Within r²SCAN, MnBaSi$_{2}$S$_{6}$ (C2/c) is found to have a Mn quadrupolar coupling magnitude of 20.4 MHz, a highest Mn NQR frequency of 6.10 MHz, a V$_{zz}$ at the Si nucleus of -3.76 ×10²¹ V/m² and an asymmetry parameter η of the Si EFG tensor of 0.55.
GaPd$_{5}$Sb (P4/mmm) was studied in r²SCAN, where its Sb quadrupolar coupling magnitude equals 98.0 MHz and its highest Sb NQR frequency equals 29.4 MHz.
Within r2SCAN+U, P2-CoNaO$_{2}$ (P6$_{3}$/mmc) is found to have a Co quadrupolar coupling magnitude of 6.80 MHz, a highest Co NQR frequency of 1.46 MHz, a V$_{zz}$ at the O nucleus of -3.13 ×10²¹ V/m², an asymmetry parameter η of the O EFG tensor of 0.00, an O quadrupolar coupling magnitude of 1.94 MHz and a highest O NQR frequency of 0.581 MHz.
In$_{3}$RhLa$_{3}$Ge$_{2}$ (P$\bar{6}$2m) was studied in r²SCAN, where its Ge quadrupolar coupling magnitude equals 61.0 MHz and its highest Ge NQR frequency equals 10.2 MHz.